With r2SCAN meta-GGA, we obtain for BaFeP(101) (P4/nmm, #129) (10.6 Å thick layer) (remark: doubtful: the cell isn't fully relaxed) a DOS near EF (about ±0.2 eV) of 0.592 states/eV per atom, a DOS spin polarization near EF of 1.83 % and a maximum local spin moment of 2.437 μ_B.
Calculations on the (10-10) surface of Ti2CoGa3 (P63/mmc) (13.0 Å film) with DFT-LDA yield a DOS near EF (about ±0.2 eV) of 1.153 states/eV per atom, a DOS spin polarization near EF of -2.02 % and a maximum local spin moment of 0.342 μ_B.
With HISS, we obtain for the (101) surface of B11 TiAg (P4/nmm) (13.5 Å film) (remark: doubtful) a DOS near EF (about ±0.2 eV) of 0.435 states/eV per atom.
With HSE06 hybrid DFT, we obtain for the (11-20) surface of BaMgCu2 (R-3m) (9.0 Å film) a DOS near EF (about ±0.2 eV) of 0.458 states/eV per atom.
With r²SCAN+SOC, we obtain for NbSnTa(100) (I4mm, #107) (7.0 Å thick layer) a DOS near EF (about ±0.2 eV) of 0.904 states/eV per atom.
With WC, we obtain for Co2LaY(010) (Amm2, #38) (8.0 Å thick layer) a DOS near EF (about ±0.2 eV) of 1.000 states/eV per atom.
With DFT-LDA, we obtain for the (110) surface of Heusler YCu2In (Fm-3m) (6.9 Å film) a DOS near EF (about ±0.2 eV) of 0.627 states/eV per atom.
Calculations on NSnY2 (R-3m, #166) with DFT (PBEsol) yield a DOS near EF (about ±0.2 eV) of 0.276 states/eV per atom and an average Fermi velocity of 6.228 10⁵ m/s.
With HISS, we obtain for the (110) surface of Y3Te2Se (I4/mmm) (11.8 Å film) a DOS near EF (about ±0.2 eV) of 0.382 states/eV per atom.
Calculations on CuPt5(110) (C2/m, #12) (5.3 Å thick layer) with HSEsol yield a DOS near EF (about ±0.2 eV) of 0.788 states/eV per atom.
With DFT (PBEsol), we obtain for the (110) surface of MgRuRhSi (F-43m) (10.5 Å film) a DOS near EF (about ±0.2 eV) of 0.534 states/eV per atom.
With r2SCAN meta-GGA, we obtain for HfCoAl2 (Cmcm) a DOS near EF (about ±0.2 eV) of 0.452 states/eV per atom.
With DFT (PBEsol), we obtain for a thin (010)-oriented layer of Ag3Pt (slab thickness ca. 8 Å, Miller indices {110} in the underlying cubic lattice, Au substitution at the outermost Ag positions) a DOS near EF (about ±0.2 eV) of 0.328 states/eV per atom.
Calculations on Al2Au8Zn(001) (P-1, #2) (6.6 Å thick layer) with DFT (PBEsol) yield a DOS near EF (about ±0.2 eV) of 0.325 states/eV per atom.
With r²SCAN+SOC, we obtain for SrAu5Zn (I-4m2) a DOS near EF (about ±0.2 eV) of 0.361 states/eV per atom.
With DFT-LDA, we obtain for a thin (111)-oriented layer of CmPd3 (thickness ca. 7 Å, Cm → Hf substitution at the outermost Cm positions) a DOS near EF (about ±0.2 eV) of 0.486 states/eV per atom, a DOS spin polarization near EF of 0.65 % and a maximum local spin moment of 6.528 μ_B.